{"compound": "Pt3Ag", "space_group": "R-3m", "system": "(11-20) surface, 6.9 Å film", "method": "r2SCAN+SOC", "remark": "doubtful: it includes the strain energy of another functional's geometry", "specific surface energy [J/m²]": 1.87}
{"compound": "TiPd7(100)", "space_group": "I4/mmm", "system": "9.7 Å film", "method": "optB88-vdW", "remark": "doubtful: it includes the strain energy of another functional's geometry", "specific surface energy [J/m²]": 1.92}
{"compound": "β-KP2SbSe6", "system": "neutral antisite Se on the Sb sublattice, 40-atom cell", "method": "HSE06", "computed largest energy gap near the Fermi level [eV]": 1.269, "computed HOMO-LUMO energy gap ΔEHL [eV]": 1.085, "net magnetic moment of the simulation cell (spin only) [Bohr magnetons]": 1, "largest local spin magnetic moment μ_spin [Bohr magnetons]": 0.268}
{"compound": "CaNi2SiAs", "space_group": "I4mm", "method": "LDA", "mean density of states in a window of roughly ±0.4 eV centred on EF [states/eV per atom]": 0.622}
{"compound": "LaPtGeSi", "space_group": "P21/m", "system": "Al substituting for Ge, 1 in 8", "method": "PBEsol", "mean density of states in a window of roughly ±0.4 eV centred on EF [states/eV per atom]": 0.378}
{"compound": "Pd7Cu3", "space_group": "C2/m", "system": "neutral O interstitial, 30-atom cell", "method": "PBEsol", "mean density of states in a window of roughly ±0.4 eV centred on EF [states/eV per atom]": 1.032}
{"compound": "AlBN2", "space_group": "Imm2", "system": "Zn at the B position (site 1 of 3), 25% Zn", "method": "HSE06+D3(BJ)", "remark": "doubtful", "computed largest energy gap near the Fermi level [eV]": 1.809, "net magnetic moment of the simulation cell (spin only) [Bohr magnetons]": 0.120, "largest local spin magnetic moment μ_spin [Bohr magnetons]": 0.080}
{"compound": "fluorite-type PtSn2", "space_group": "Fm-3m", "system": "Au at the Pt position, 1 in 8", "method": "r²SCAN", "substitution energy E_sub [eV]": 1.34}
{"compound": "SrIr2O6", "space_group": "P-31m", "system": "Rh substituting for Ir, 1 in 6", "method": "LDA", "mean density of states in a window of roughly ±0.4 eV centred on EF [states/eV per atom]": 0.732, "spin polarisation of the electronic states near the Fermi level [%]": 2.65, "net magnetic moment of the simulation cell (spin only) [Bohr magnetons]": 3.972, "largest local spin magnetic moment μ_spin [Bohr magnetons]": 0.508}
{"compound": "La8As5S3", "space_group": "R-3m", "system": "neutral As vacancy defect (site 2 of 3), 32-atom cell", "method": "r²SCAN", "mean density of states in a window of roughly ±0.4 eV centred on EF [states/eV per atom]": 0.440}
{"compound": "Sr3Ti2AlO9", "space_group": "P-3m1", "system": "neutral O vacancy (next to 1 Al and 1 Ti), 45-atom cell, from the pure elements", "method": "HSE06", "remark": "doubtful: it includes the strain energy of another functional's geometry", "formation enthalpy [eV]": -1.72}
{"compound": "Ge3Si2C", "space_group": "P3m1", "method": "PBEsol", "remark": "doubtful: the average over energy may be far from the value at the Fermi level itself, and can even change the other way", "mean density of states in a window of roughly ±0.4 eV centred on EF [states/eV per atom]": 0.171}
{"compound": "Ca2Ir2InSn3", "space_group": "Cm", "method": "HSE12s", "computed band gap [eV]": 0.00}
{"compound": "schreibersite (Fe2NiP)", "method": "r²SCAN", "magnetization M [Bohr magnetons per atom]": 1.20}
{"compound": "MgHfCuZn", "space_group": "F-43m", "system": "neutral Mg vacancy defect, 32-atom cell, from the pure elements", "method": "PBEsol", "formation enthalpy [eV]": 2.29}
{"compound": "La6Ir2CoAu", "space_group": "R3", "system": "Ru at the Ir position (next to 1 Au and 6 La), 1 in 6", "method": "PBEsol", "mean density of states in a window of roughly ±0.4 eV centred on EF [states/eV per atom]": 0.794}
{"compound": "SnGe13", "space_group": "Imm2", "system": "neutral Ge vacancy (site 2 of 7), 28-atom cell", "method": "BEEF-vdW", "mean density of states in a window of roughly ±0.4 eV centred on EF [states/eV per atom]": 0.172}
{"compound": "MgAgAs-type ErNiSb", "method": "PBEsol+SOC", "magnetization M [Bohr magnetons per atom]": 0.89}
{"compound": "KClF6", "space_group": "R-3", "system": "Br at the Cl position, 1 in 4", "method": "PBEsol", "computed largest energy gap near the Fermi level [eV]": 3.363, "computed HOMO-LUMO energy gap ΔEHL [eV]": 3.363}
{"compound": "LuHOSe(010)", "space_group": "P2_1/m", "system": "5.8 Å film", "method": "AM05", "IP [eV]": 4.51}
{"compound": "BaCaAu2As2", "space_group": "P-3m1", "system": "(11-20) surface, 11.1 Å film", "method": "optB88-vdW", "workfunction [eV]": 3.71}
{"compound": "NbVCrCo", "space_group": "I4/mmm", "method": "PET-OMat-S (machine-learned potential)", "incompressibility [GPa]": 191}
{"compound": "In4Ga3As3Sb4", "space_group": "P1", "system": "Te at the As position (next to 4 In), 1 in 6", "method": "TM", "computed HOMO-LUMO energy gap ΔEHL [eV]": 0.000}
{"compound": "TaWS3Te", "system": "freestanding sheet", "method": "r2SCAN+D3(BJ)", "remark": "doubtful", "workfunction [eV]": 5.75}